First-principles data

At the r2SCAN+rVV10 level, the reaction [C2H3O2]* + HfCl4 → Cl* + [C2H3O2]HfCl3* at a full inhibitor layer of acetic acid (bound by AcOH → C2H3O2* + ½ H2; 7.4 per nm²) on clean tungsten (110) surface (A = 1.48 nm² per cell) (remark: an unconfirmed saddle) shows a reacting Hf-O distance at the transition state of 3.23 Å, a reacting Hf-Cl distance at the transition state of 2.59 Å and a reacting Cl-W distance at the transition state of 3.84 Å.
At the r2SCAN+rVV10 level, the reaction [C6H15O3Si]* + HfCp(NMe2)3 → NMe2* + [C6H15O3Si]Hf(C5H5)(NMe2)2* (HfCp(NMe2)3 = (cyclopentadienyl)tris(dimethylamido)hafnium) at a full inhibitor layer of trimethoxy(propyl)silane (bound by Si(nPr)(OMe)3 → SiC6H15O3* + ½ H2; 1.9 per nm²) on clean ruthenium (0001) surface (A = 1.57 nm² per cell) (remark: an unconfirmed saddle) shows a reacting Hf-O distance at the transition state of 2.33 Å, a reacting Hf-N distance at the transition state of 3.20 Å and a reacting N-Ru distance at the transition state of 2.18 Å.
At the r2SCAN+rVV10 level, the reaction [C2H3O2]* + HfCl4 → Cl* + [C2H3O2]HfCl3 at a full inhibitor layer of acetic acid (bound by AcOH + NH2* → C2H3O2* + NH3; 4.3 per nm²) on amorphous Si3N4 with 4.3 NH2 and 4.3 NH per nm² (1.16 nm² cell) (remark: one patch of a glass that a learned potential made; the slab has a lower form) shows a reacting Hf-O distance at the transition state of 2.21 Å, a reacting Cl-Si distance at the transition state of 2.19 Å, a reacting Hf-Cl distance at the transition state of 2.72 Å and a reacting O-Si distance at the transition state of 2.42 Å.
According to r2SCAN+rVV10, the reaction [C5H9O2]* + Hf(NMe2)4 → NMe2* + [C5H9O2]Hf(NMe2)3 (Hf(NMe2)4 = tetrakis(dimethylamido)hafnium) at a full inhibitor layer of pivalic acid (bound by tBuCOOH + OH* → C5H9O2* + H2O; 2.8 per nm²), less one molecule per cell, on amorphous SiO2 film surface with an areal OH density of 4.1/nm² (A = 1.45 nm² per cell) (remark: an unconfirmed saddle; one patch of a glass that a learned potential made; the slab has a lower form) has a reacting Hf-O distance at the transition state of 3.95 Å, a reacting N-Si distance at the transition state of 2.65 Å, a reacting Hf-N distance at the transition state of 2.24 Å and a reacting O-Si distance at the transition state of 1.68 Å.
At the r2SCAN+rVV10 level, the reaction [C2H3O2]* + Hf(MeCp)2Me(OMe) → Me* + [C2H3O2]Hf(MeCp)2(OMe)* (Hf(MeCp)2Me(OMe) = methoxo(methyl)bis(methylcyclopentadienyl)hafnium) at a full inhibitor layer of acetic acid (bound by AcOH + OH* → C2H3O2* + H2O; 6.7 per nm²) on amorphous HfO2 film surface with an areal OH density of 6.7/nm² (A = 1.19 nm² per cell) (remark: one patch of a glass that a learned potential made; other bonds change too) shows a reacting Hf-O distance at the transition state of 2.40 Å, a reacting C-Hf distance at the transition state (shorter of two) of 2.51 Å and a reacting C-Hf distance at the transition state (longer of two) of 2.68 Å.
At the r2SCAN+rVV10 level, the reaction Hf(OiPr)4 → Hf(OiPr)3* + OiPr* (Hf(OiPr)4 = tetraisopropoxohafnium) at a full inhibitor layer of acetylacetone (enol) (bound by Hacac → C5H7O2* + ½ H2; 2.7 per nm²) on clean copper (111) surface (A = 1.48 nm² per cell) (remark: an unconfirmed saddle; the inhibitors move aside, over an unknown barrier) shows a reacting Hf-O distance at the transition state of 3.21 Å and a reacting O-Cu distance at the transition state of 1.97 Å.